- breakup of the free diatomic anion FeI⁻ into Fe⁻ and a neutral iodine atom: ωB97M-V//ωB97X-D3(BJ) (remark: not checked against measurements; includes a large, rough spin-orbit shift) D(0 K) 3.74 eV
- breakup of the free TeS⁺ molecular ion into atomic tellurium and S⁺: ωB97M-V//ωB97X-D3(BJ) (remark: not checked against measurements) D(0 K) 4.87 eV
- gas-phase dissociation Ru(OMe)2⁻ → Ru(OMe) + OCH3⁻: ωB97M-V//ωB97X-D3(BJ) (remark: not checked against measurements) D(0 K) 3.38 eV
- the gas-phase dissociation MoCl2(CO)2⁺ → MoCl2(CO)⁺ + CO: ωB97M-V//ωB97X-D3(BJ) (remark: not checked against measurements) D(0 K) 1.44 eV
- gas-phase dissociation Li(O2CH)⁺ (rearranged) → Li + O2CH⁺ (rearranged): ωB97M-V//ωB97X-D3(BJ) (remark: not checked against measurements) D(0 K) 3.53 eV
- the gas-phase dissociation GeMe3(OtBu)⁺ → GeMe3 + OtBu⁺ (rearranged): ωB97M-V//ωB97X-D3(BJ) (remark: not checked against measurements) D(0 K) 1.27 eV
- gas-phase dissociation HfCl3(NHMe)⁺ → HfCl3⁺ + NHMe: ωB97M-V//ωB97X-D3(BJ) (remark: not checked against measurements) D(0 K) 3.15 eV
- the gas-phase dissociation ScBr2(NH2)⁻ → ScBr(NH2)⁻ + Br: ωB97M-V//ωB97X-D3(BJ) (remark: not checked against measurements) D(0 K) 4.83 eV
- gas-phase fragmentation of the TaOBr2⁻ anion to O⁻ and neutral TaBr2: ωB97M-V//ωB97X-D3(BJ) (remark: not checked against measurements; a ground state's spin is unsure) D(0 K) 8.58 eV
- the gas-phase dissociation ZrCl4(NCMe)⁻ (in loosely held pieces) → ZrCl3(NCMe) + Cl⁻, NCMe: acetonitrile: ωB97M-V//ωB97X-D3(BJ) (remark: not checked against measurements) D(0 K) 2.43 eV
- the gas-phase dissociation Cu(nacnac)(NH3)⁻ (in loosely held pieces) → Cu(NH3) + nacnac⁻, nacnac: N,N'-dimethyl-2,4-pentanediiminato: ωB97M-V//ωB97X-D3(BJ) (remark: not checked against measurements; the ion is at best metastable; a dipole-bound anion wouldn't show in this basis) D(0 K) 1.37 eV
- the gas-phase dissociation BH2(NH3)⁺ → BH2 + NH3⁺: ωB97M-V//ωB97X-D3(BJ) (remark: not checked against measurements) D(0 K) 5.87 eV
- gas-phase dissociation SiMeF3⁺ → SiF3⁺ + CH3: ωB97M-V//ωB97X-D3(BJ) (remark: not checked against measurements) D(0 K) 1.74 eV
- gas-phase dissociation PMe3⁺ → PMe2 + CH3⁺: ωB97M-V//ωB97X-D3(BJ) (remark: not checked against measurements) D(0 K) 5.10 eV
- gas-phase fragmentation of the CoOI⁻ anion to O⁻ and neutral CoI: ωB97M-V//ωB97X-D3(BJ) (remark: not checked against measurements; unsure, as CCSD(T) disagrees) D(0 K) 5.31 eV
- GeOI⁻(g) → GeI⁻(g) + O(g): ωB97M-V//ωB97X-D3(BJ) (remark: not checked against measurements) D(0 K) 6.19 eV
- gas-phase fragmentation of In(O)H⁺ to H⁺ and neutral InO: ωB97M-V//ωB97X-D3(BJ) (remark: not checked against measurements; unsure, as CCSD(T) disagrees) D(0 K) 6.93 eV
- the gas-phase dissociation InO⁺ (in loosely held pieces) → In⁺ + O: ωB97M-V//ωB97X-D3(BJ) (remark: not checked against measurements) D(0 K) 0.21 eV
- the gas-phase dissociation ZnMe(SiMe3)⁺ → Zn(SiMe3)⁺ + CH3: ωB97M-V//ωB97X-D3(BJ) (remark: not checked against measurements) D(0 K) 1.14 eV
- gas-phase dissociation EtCOOH⁺ → CH2C(O)OH + CH3⁺, parent molecule: propionic acid: ωB97M-V//ωB97X-D3(BJ) (remark: not checked against measurements) D(0 K) 3.18 eV
- gas-phase dissociation LaCl2(OMe)⁺ → LaCl2 + OCH3⁺ (rearranged): ωB97M-V//ωB97X-D3(BJ) (remark: not checked against measurements) D(0 K) 2.82 eV
- gas-phase dissociation AlMe2(PH3)⁻ → AlMe(PH3) + CH3⁻: ωB97M-V//ωB97X-D3(BJ) (remark: not checked against measurements) D(0 K) 2.61 eV
- gas-phase dissociation Si(NHSiMe3)⁺ → Si + NHSiMe3⁺ (rearranged): ωB97M-V//ωB97X-D3(BJ) (remark: not checked against measurements) D(0 K) 4.31 eV
- GeF2Cl2⁺ → GeF2Cl⁺ + Cl (gas phase): ωB97M-V//ωB97X-D3(BJ) (remark: not checked against measurements) D(0 K) 1.23 eV